DFT results

Crystal	Space group	System	Functional	Remark	Result
Ta5N6	P63/mcm	Mn on Ta's site, the lowest of the inequivalent sites	optB86b-vdW on r2SCAN geometries	not checked against measurements; a structure wasn't relaxed in its final electronic state; the lone guest isn't fully relaxed	solution energy (against bulk Mn and bulk Ta) 1.19 eV
hexagonal NbSi₂	P6₂22, #180	Pd_{Si} center, rich limits from the elemental reference phases or the onset of spontaneous vacancy formation, neglecting secondary compound phases	RPBE on r2SCAN geometries	not checked against measurements	solution energy (Nb-rich, Pd from bulk Pd) 0.22 eV; solution energy (Si-rich, Pd from bulk Pd) 1.01 eV
MoP	P-6m2	La on Mo's site	optB86b-vdW on r2SCAN geometries	not checked against measurements	solution energy (against bulk La and bulk Mo) 2.55 eV
orthorhombic Mo₂C	Pbcn, #60	Fᵢ center, lowest-energy site, F coordinated by 3 Mo and 1 C, F from HF with H₂ as by-product	DFT-r2SCAN	not checked against measurements	solution energy (without zero-point energy) 3.12 eV; solution energy (with zero-point energy) 3.06 eV
tetragonal CuAl₂	I4/mcm, #140	Nb_{Cu} center, rich limits from the elemental reference phases or the onset of spontaneous vacancy formation, neglecting secondary compound phases	RPBE on r2SCAN geometries	not checked against measurements	solution energy (Cu-rich, Nb from bulk Nb) 1.57 eV; solution energy (Al-rich, Nb from bulk Nb) 1.11 eV
Pd2Si	P-62m	interstitial Cu	optB86b-vdW on r2SCAN geometries	not checked against measurements	solution energy (against bulk Cu) 0.39 eV
cubic CoSi₂	Fm3̄m, #225	O at a vacancy trap on the Si sublattice, O coordinated by 1 Si and 2 Co, vacancy formation energy included, O referenced to O₂ gas and removed Si to elemental Si	RPBE on rescaled r2SCAN geometries	not checked against measurements	solution energy (without zero-point energy) 0.94 eV; solution energy (with zero-point energy from r2SCAN) 0.98 eV
hexagonal TaB₂	P6/mmm, #191	Feᵢ center	PBEsol on r2SCAN geometries	not checked against measurements; it pushes an atom of B off its site	solution energy (against bulk Fe) 4.43 eV
TiSi	Pnma	Zn on Ti's site, rich limits set by the pure elements or spontaneous vacancies, ignoring other compounds	DFT-r2SCAN	not checked against measurements	solution energy (Ti-rich, Zn from bulk Zn) 3.36 eV; solution energy (Si-rich, Zn from bulk Zn) 1.75 eV
cubic Mo₃Si	Pm3̄n, #223	Heᵢ center, ground-state site, source gas: He	RPBE on rescaled r2SCAN geometries	not checked against measurements	solution energy (without zero-point energy) 5.60 eV; solution energy (with zero-point energy from r2SCAN) 5.70 eV
trigonal Ni₂Al₃	P3̄m1, #164	Si_{Ni} center	PBEsol on r2SCAN geometries	not checked against measurements	solution energy (against bulk Si and bulk Ni) 1.63 eV
cubic AuAl₂	Fm3̄m, #225	Co_{Al} center	RPBE on r2SCAN geometries	not checked against measurements	solution energy (against bulk Co and bulk Al) 1.52 eV